- monoclinic CdZn2O3 in C2, (1 0 0) slab, 5.1 Å film: PBE calculated direct gap Eg,dir 1.039 eV
- wurtzite CdS in P6_3mc: HSE06@PBE calculated direct gap Eg,dir 2.115 eV [experimental value: band gap 2.41 eV]
- tetragonal ordered Cd0.6Hg0.4Te in I-4m2, (1 0 0) slab, 6.9 Å film: PBEsol calculated direct gap Eg,dir 1.031 eV
- zinc-blende AlAs in F-43m, (110) surface, 10.1 Å film: LAK calculated direct gap Eg,dir 1.833 eV [experimental value: bulk AlAs (F-43m): smallest direct gap 3.13 eV]